HSE06 run on PtTeS₄ [P-1, #2] finished: calculated band gap = 0.82 eV
r2SCAN+D3(BJ) run on 2H beta-gallium selenide, Al replacing Se (Al_{Se}), site fraction 1/16 finished: lattice constant a = 3.783 Å, lattice constant c = 15.85 Å, mean distance from the doped site to its 3 nearest neighbours = 2.442 Å, change in volume per atom = -0.121 %